DFT results

HSEsol predicts that CaLaPdAu (space group Amm2) has a density of electronic states g(E) within roughly 0.2 eV on either side of the Fermi level of 0.521 states/eV per atom and a ⟨vF⟩ of 4.858 10⁵ m/s.
r²SCAN+D3(BJ) gives Sr2LuWO6 (space group No. 12) (+2.25% shear strain between [100] and [010]) a calculated VBM–CBM gap of 0.00 eV.
PET-OMat-S (machine-learned potential) gives RbGaAsH (space group P3m1) a lowest q = 0 optical phonon frequency ν_opt (minus sign if imaginary) of 69.85 cm⁻¹.
r²SCAN+SOC predicts that Ag2InAlS2Se2 (space group No. 1) (remark: doubtful: it includes the strain energy of another functional's geometry) has a formation enthalpy of -0.70 eV per atom.